Within r2SCAN+rVV10, the reaction Ru(EtCp)2 → C14H17Ru* + H* (by C-H scission, on the surface's metal atoms; Ru(EtCp)2 = bis(ethylcyclopentadienyl)ruthenium) at a full inhibitor layer of N,N-dimethylaniline (bound by PhNMe2 → C8H10N* + ½ H2; 2.2 per nm²), less one molecule per cell, on bare TiN(100) surface (1.78 nm² cell) (remark: an unconfirmed saddle; its electronic state is in doubt) is found to have a Bader charge of the reacting Ti atom at the transition state of 1.87 e, a Bader charge of the reacting C atom at the transition state of -0.36 e and a Bader charge of the reacting H atom at the transition state of -0.22 e.